Computed values

| Compound | Space group | Functional | Unit-cell parameter a [Å] | Unit-cell parameter b [Å] | Lattice constant c [Å] | Theoretical density [g/cc] | Average nearest-neighbour interatomic distance [Å] |
|---|---|---|---|---|---|---|---|
| As2 Fe2 Se1 Te1 | #2 | HSE06 | 5.998 | 6.024 | 6.050 | 7.796 | 2.357 |